HfO2 in Pca21, C on O's site, on the O site with 4 Hf neighbours at a mean 2.18 Å, net spin 0 μB at charge +2 and 1 μB at charge +1, in a metastable form at charge +1
functional: HISS
remark: it has rearranged away from the named sites; such values missed their lab check
Franck–Condon relaxation energy in charge state +2 after a vertical transition from charge state +1: 1.29 eV
HR factor, q = +2, starting at the q = +1 geometry: 43
effective phonon energy ħΩ in charge state +2, along the +2/+1 configuration coordinate: 25 meV
Franck–Condon relaxation energy in charge state +1 after a vertical transition from charge state +2: 1.22 eV
HR factor, q = +1, starting at the q = +2 geometry: 39
effective phonon energy ħΩ in charge state +1, along the +2/+1 configuration coordinate: 26 meV

C in Fd-3m, Sn on C's site next to interstitial H, net spin 1 μB at charge 0 and 0 μB at charge -1
functional: HSE06 hybrid DFT
remark: the pair isn't bound at some charges; such values missed their lab check
Franck–Condon relaxation energy in charge state 0 after a vertical transition from charge state -1: 0.30 eV
HR factor, q = 0, starting at the q = -1 geometry: 5.4
effective phonon energy ħΩ in charge state 0, along the 0/-1 configuration coordinate: 55 meV
Franck–Condon relaxation energy in charge state -1 after a vertical transition from charge state 0: 0.34 eV
HR factor, q = -1, starting at the q = 0 geometry: 5.4
effective phonon energy ħΩ in charge state -1, along the 0/-1 configuration coordinate: 64 meV

cubic O3Y2 in Ia-3, Cu incorporated on the Y sublattice, Y site surrounded by 6 O atoms averaging 2.28 Å away, m_tot(q = +1) = 1 μB, m_tot(q = 0) = 2 μB, q = +1 not in its ground-state configuration
functional: HISS
remark: may be a broken-symmetry spin state; such values missed their lab check
Franck–Condon relaxation energy in charge state +1 after a vertical transition from charge state 0: 1.11 eV
HR factor, q = +1, starting at the q = 0 geometry: 38
effective phonon energy ħΩ in charge state +1, along the +1/0 configuration coordinate: 24 meV
Franck–Condon relaxation energy in charge state 0 after a vertical transition from charge state +1: 1.28 eV
HR factor, q = 0, starting at the q = +1 geometry: 38
effective phonon energy ħΩ in charge state 0, along the +1/0 configuration coordinate: 29 meV

beta-Ga2O3 in C2/m, Be on Ga's site next to a vacancy of O, on the Ga site with 4 O neighbours at a mean 1.84 Å and the O site with 3 Ga neighbours at a mean 1.91 Å, net spin 1 μB at charge 0 and 0 μB at charge -1, in a metastable form at charge -1
functional: r2SCAN meta-GGA
remark: one charge is never the lowest (negative U); such values missed their lab check
Franck–Condon relaxation energy in charge state 0 after a vertical transition from charge state -1: 1.77 eV
HR factor, q = 0, starting at the q = -1 geometry: 73
effective phonon energy ħΩ in charge state 0, along the 0/-1 configuration coordinate: 21 meV
effective phonon energy ħΩ in charge state -1, along the 0/-1 configuration coordinate: 22 meV

Si, Fe at an interstitial site complexed with a substitutional In dopant, total spin moment of 4 μB in the +1 charge state and 3 μB in the 0 charge state
functional: HSE06 hybrid DFT
remark: such values missed their lab check
Franck–Condon relaxation energy in charge state +1 after a vertical transition from charge state 0: 0.08 eV
HR factor, q = +1, starting at the q = 0 geometry: 3.7
effective phonon energy ħΩ in charge state +1, along the +1/0 configuration coordinate: 21 meV
Franck–Condon relaxation energy in charge state 0 after a vertical transition from charge state +1: 0.08 eV
HR factor, q = 0, starting at the q = +1 geometry: 3.6
effective phonon energy ħΩ in charge state 0, along the +1/0 configuration coordinate: 21 meV

MgO, N incorporated on the O sublattice, total spin moment of 1 μB in the 0 charge state and 0 μB in the -1 charge state
functional: DD-r2SCAN
remark: such values missed their lab check
Franck–Condon relaxation energy in charge state 0 after a vertical transition from charge state -1: 1.37 eV
HR factor, q = 0, starting at the q = -1 geometry: 20
effective phonon energy ħΩ in charge state 0, along the 0/-1 configuration coordinate: 64 meV
Franck–Condon relaxation energy in charge state -1 after a vertical transition from charge state 0: 1.39 eV
HR factor, q = -1, starting at the q = 0 geometry: 19
effective phonon energy ħΩ in charge state -1, along the 0/-1 configuration coordinate: 66 meV

4H-CSi, H at an interstitial site complexed with Sc incorporated on the Si sublattice, quasi-cubic (k) Si site, total magnetic moment 1 μB for q = -1 and 0 μB for q = -2, metastable configuration for q = -1
functional: r2SCAN meta-GGA
remark: one charge is never the lowest (negative U); such values missed their lab check
Franck–Condon relaxation energy in charge state -1 after a vertical transition from charge state -2: 0.32 eV
HR factor, q = -1, starting at the q = -2 geometry: 5.9
effective phonon energy ħΩ in charge state -1, along the -1/-2 configuration coordinate: 45 meV
Franck–Condon relaxation energy in charge state -2 after a vertical transition from charge state -1: 0.47 eV
HR factor, q = -2, starting at the q = -1 geometry: 7.6
effective phonon energy ħΩ in charge state -2, along the -1/-2 configuration coordinate: 55 meV

bixbyite In2O3 in Ia-3, Ca incorporated on the In sublattice, In site type: 6 × O at mean 2.18 Å, spin polarization 1 μB at q = 0 and 0 μB at q = -1
functional: DD-r2SCAN
remark: the same atoms are lower as another defect; from an extrapolated curve; such values missed their lab check
Franck–Condon relaxation energy in charge state 0 after a vertical transition from charge state -1: 0.97 eV
HR factor, q = 0, starting at the q = -1 geometry: 33

α-Al2O3, Ni at an interstitial site, total spin moment of 1 μB in the -1 charge state and 0 μB in the -2 charge state
functional: r2SCAN meta-GGA
remark: one charge is never the lowest (negative U); such values missed their lab check
Franck–Condon relaxation energy in charge state -1 after a vertical transition from charge state -2: 1.84 eV

hexagonal La2O3 in P-3m1, C on O's site, net spin 2 μB at charge +2 and 1 μB at charge +1
functional: HISS
remark: one charge is never the lowest (negative U); such values missed their lab check
Franck–Condon relaxation energy in charge state +2 after a vertical transition from charge state +1: 1.09 eV
HR factor, q = +2, starting at the q = +1 geometry: 36
effective phonon energy ħΩ in charge state +2, along the +2/+1 configuration coordinate: 26 meV
Franck–Condon relaxation energy in charge state +1 after a vertical transition from charge state +2: 1.09 eV
HR factor, q = +1, starting at the q = +2 geometry: 36
effective phonon energy ħΩ in charge state +1, along the +2/+1 configuration coordinate: 25 meV

GaN, Si incorporated on the Ga sublattice complexed with Ca incorporated on the Ga sublattice, total spin moment of 1 μB in the +1 charge state and 0 μB in the 0 charge state
functional: HISS
remark: such values missed their lab check
Franck–Condon relaxation energy in charge state +1 after a vertical transition from charge state 0: 0.70 eV
HR factor, q = +1, starting at the q = 0 geometry: 18
effective phonon energy ħΩ in charge state +1, along the +1/0 configuration coordinate: 34 meV
Franck–Condon relaxation energy in charge state 0 after a vertical transition from charge state +1: 0.76 eV
HR factor, q = 0, starting at the q = +1 geometry: 18
effective phonon energy ħΩ in charge state 0, along the +1/0 configuration coordinate: 37 meV

wurtzite AlN in P63mc, Os on Al's site, net spin 1 μB at charge +2 and 0 μB at charge +1
functional: HSE06 hybrid DFT
remark: such values missed their lab check
Franck–Condon relaxation energy in charge state +2 after a vertical transition from charge state +1: 0.66 eV
HR factor, q = +2, starting at the q = +1 geometry: 13
effective phonon energy ħΩ in charge state +2, along the +2/+1 configuration coordinate: 40 meV
Franck–Condon relaxation energy in charge state +1 after a vertical transition from charge state +2: 0.68 eV
HR factor, q = +1, starting at the q = +2 geometry: 14
effective phonon energy ħΩ in charge state +1, along the +2/+1 configuration coordinate: 41 meV

tetragonal SrTiO3 in I4/mcm, Rh on Ti's site, net spin 1 μB at charge 0 and 0 μB at charge -1
functional: DD-r2SCAN
remark: depends on the cell's size; may include a distortion of the host itself; such values missed their lab check
Franck–Condon relaxation energy in charge state 0 after a vertical transition from charge state -1: 0.83 eV
HR factor, q = 0, starting at the q = -1 geometry: 15
effective phonon energy ħΩ in charge state 0, along the 0/-1 configuration coordinate: 46 meV
Franck–Condon relaxation energy in charge state -1 after a vertical transition from charge state 0: 0.85 eV
HR factor, q = -1, starting at the q = 0 geometry: 15
effective phonon energy ħΩ in charge state -1, along the 0/-1 configuration coordinate: 48 meV

wurtzite BeO, H at an interstitial site, total spin moment of 1 μB in the 0 charge state and 0 μB in the -1 charge state
functional: DD-r2SCAN
remark: one charge is never the lowest (negative U); such values missed their lab check
Franck–Condon relaxation energy in charge state 0 after a vertical transition from charge state -1: 2.68 eV
HR factor, q = 0, starting at the q = -1 geometry: 27
effective phonon energy ħΩ in charge state 0, along the 0/-1 configuration coordinate: 95 meV
Franck–Condon relaxation energy in charge state -1 after a vertical transition from charge state 0: 2.71 eV
HR factor, q = -1, starting at the q = 0 geometry: 26
effective phonon energy ħΩ in charge state -1, along the 0/-1 configuration coordinate: 100 meV

baddeleyite (O2Zr), Sr incorporated on the Zr sublattice, M_tot = 0 μ_B at q = 0, M_tot = 1 μ_B at q = -1, metastable state at q = -1
functional: DD-r2SCAN
remark: one charge is never the lowest (negative U); from an extrapolated curve; such values missed their lab check
Franck–Condon relaxation energy in charge state 0 after a vertical transition from charge state -1: 3.02 eV

beta-N4Si3, vacant N site complexed with C incorporated on the Si sublattice, N site surrounded by 3 Si atoms averaging 1.74 Å away, m_tot(q = -1) = 0 μB, m_tot(q = -2) = 1 μB, q = -2 not in its ground-state configuration
functional: HSE06 hybrid DFT
remark: such values missed their lab check
Franck–Condon relaxation energy in charge state -1 after a vertical transition from charge state -2: 0.95 eV
HR factor, q = -1, starting at the q = -2 geometry: 19
effective phonon energy ħΩ in charge state -1, along the -1/-2 configuration coordinate: 44 meV
Franck–Condon relaxation energy in charge state -2 after a vertical transition from charge state -1: 0.78 eV
HR factor, q = -2, starting at the q = -1 geometry: 16
effective phonon energy ħΩ in charge state -2, along the -1/-2 configuration coordinate: 40 meV

monoclinic GaInO4Zn in P2/m, vacant Ga site complexed with Al incorporated on the Zn sublattice, cation-ordered structure, total magnetic moment 1 μB for q = -1 and 0 μB for q = -2
functional: DD-r2SCAN
remark: one charge is never the lowest (negative U); the same atoms are lower as another defect; such values missed their lab check
Franck–Condon relaxation energy in charge state -1 after a vertical transition from charge state -2: 1.17 eV
HR factor, q = -1, starting at the q = -2 geometry: 40
effective phonon energy ħΩ in charge state -1, along the -1/-2 configuration coordinate: 25 meV
Franck–Condon relaxation energy in charge state -2 after a vertical transition from charge state -1: 1.38 eV
HR factor, q = -2, starting at the q = -1 geometry: 37
effective phonon energy ħΩ in charge state -2, along the -1/-2 configuration coordinate: 34 meV

HfO4Zr in Pc, O self-interstitial, M_tot = 0 μ_B at q = +2, M_tot = 1 μ_B at q = +1, metastable state at q = +2
functional: HSE06 hybrid DFT
remark: one charge is never the lowest (negative U); from an extrapolated curve; such values missed their lab check
Franck–Condon relaxation energy in charge state +2 after a vertical transition from charge state +1: 1.54 eV

wurtzite ZnO in P63mc, In on Zn's site next to a vacancy of Zn, net spin 2 μB at charge +1 and 1 μB at charge 0
functional: HSE06 hybrid DFT
remark: such values missed their lab check
Franck–Condon relaxation energy in charge state +1 after a vertical transition from charge state 0: 0.63 eV
HR factor, q = +1, starting at the q = 0 geometry: 20
effective phonon energy ħΩ in charge state +1, along the +1/0 configuration coordinate: 25 meV
Franck–Condon relaxation energy in charge state 0 after a vertical transition from charge state +1: 0.76 eV
HR factor, q = 0, starting at the q = +1 geometry: 21
effective phonon energy ħΩ in charge state 0, along the +1/0 configuration coordinate: 30 meV

cubic AsB in F-43m, Nb incorporated on the B sublattice
functional: DD-RSH-CAM
remark: unreliable, as a larger cell changes the relaxation energy greatly
lattice relaxation energy for electron capture by the +1 charge state: 0.07 eV

anatase O2Ti in I4_1/amd, Fe incorporated on the Ti sublattice, total spin moment of 3 μB in the +1 charge state and 4 μB in the 0 charge state
functional: r2SCAN meta-GGA
remark: the same atoms are lower as another defect; such values missed their lab check
Franck–Condon relaxation energy in charge state +1 after a vertical transition from charge state 0: 0.82 eV
HR factor, q = +1, starting at the q = 0 geometry: 13
effective phonon energy ħΩ in charge state +1, along the +1/0 configuration coordinate: 52 meV
Franck–Condon relaxation energy in charge state 0 after a vertical transition from charge state +1: 0.94 eV
HR factor, q = 0, starting at the q = +1 geometry: 15
effective phonon energy ħΩ in charge state 0, along the +1/0 configuration coordinate: 57 meV

α-quartz O2Si, F at an interstitial site, total spin moment of 1 μB in the 0 charge state and 0 μB in the -1 charge state
functional: HISS
remark: such values missed their lab check
Franck–Condon relaxation energy in charge state 0 after a vertical transition from charge state -1: 1.75 eV
HR factor, q = 0, starting at the q = -1 geometry: 65
effective phonon energy ħΩ in charge state 0, along the 0/-1 configuration coordinate: 23 meV
Franck–Condon relaxation energy in charge state -1 after a vertical transition from charge state 0: 2.59 eV
HR factor, q = -1, starting at the q = 0 geometry: 60
effective phonon energy ħΩ in charge state -1, along the 0/-1 configuration coordinate: 40 meV

hafnon (HfO4Si), Bi incorporated on the Hf sublattice, total spin moment of 1 μB in the 0 charge state and 0 μB in the -1 charge state
functional: DD-r2SCAN
remark: such values missed their lab check
Franck–Condon relaxation energy in charge state 0 after a vertical transition from charge state -1: 0.97 eV
HR factor, q = 0, starting at the q = -1 geometry: 16
effective phonon energy ħΩ in charge state 0, along the 0/-1 configuration coordinate: 51 meV
Franck–Condon relaxation energy in charge state -1 after a vertical transition from charge state 0: 1.06 eV
HR factor, q = -1, starting at the q = 0 geometry: 18
effective phonon energy ħΩ in charge state -1, along the 0/-1 configuration coordinate: 51 meV

zinc-blende GaAs in F-43m, Se on As's site next to interstitial H, net spin 0 μB at charge +2 and 1 μB at charge +1, in a metastable form at charge +1
functional: HISS
remark: one charge is never the lowest (negative U); the pair isn't bound at some charges; such values missed their lab check
Franck–Condon relaxation energy in charge state +2 after a vertical transition from charge state +1: 0.47 eV
HR factor, q = +2, starting at the q = +1 geometry: 20
effective phonon energy ħΩ in charge state +2, along the +2/+1 configuration coordinate: 23 meV
Franck–Condon relaxation energy in charge state +1 after a vertical transition from charge state +2: 0.35 eV
HR factor, q = +1, starting at the q = +2 geometry: 19
effective phonon energy ħΩ in charge state +1, along the +2/+1 configuration coordinate: 18 meV

zinc blende GeSi in F-43m, Se incorporated on the Ge sublattice
functional: HSE06 hybrid DFT
remark: unreliable, as a larger cell changes the relaxation energy greatly
lattice relaxation energy for electron capture by the +2 charge state: 0.09 eV

diamond-cubic Ge in Fd-3m, As on Ge's site next to a vacancy of Ge, net spin 1 μB at charge 0 and 0 μB at charge -1
functional: DD-r2SCAN
remark: the spin is unsure; depends on the cell's size; such values missed their lab check
Franck–Condon relaxation energy in charge state 0 after a vertical transition from charge state -1: 0.05 eV
HR factor, q = 0, starting at the q = -1 geometry: 5.1
effective phonon energy ħΩ in charge state 0, along the 0/-1 configuration coordinate: 11 meV
Franck–Condon relaxation energy in charge state -1 after a vertical transition from charge state 0: 0.09 eV
HR factor, q = -1, starting at the q = 0 geometry: 7.1
effective phonon energy ħΩ in charge state -1, along the 0/-1 configuration coordinate: 12 meV